Computed values

- Sn4Se5S3 (Cm): PW91 (remark: doubtful: it includes the strain energy of another functional's geometry) ΔE_mix vs. Fd-3m SnS2 and Fd-3m SnSe2 3.699 meV/atom
- Sn4Se7S (R3m): r2SCAN (remark: doubtful: it includes the strain energy of another functional's geometry) ΔE_mix vs. Fd-3m SnS2 and Fd-3m SnSe2 2.767 meV/atom
- Sn4SeS7 (R3m): PBEsol ΔE_mix vs. Fd-3m SnS2 and Fd-3m SnSe2 1.974 meV/atom